1. Ho₂Al₃Ge₄ (holmium aluminum germanide) in Cmce: DFT (r2SCAN) electronic density of states at the Fermi level N(E_F) 0.23 per eV per atom
2. SrAu₃Ge₂ (strontium gold germanide) in C2/m: DFT (r2SCAN) interband contribution to ε_2 at 0.5 eV 68, interband contribution to ε_2 at 0.75 eV 36, interband contribution to ε_2 at 1 eV 27, interband contribution to ε_2 at 1.25 eV 22, interband contribution to ε_2 at 1.5 eV 19, interband contribution to ε_2 at 2 eV 17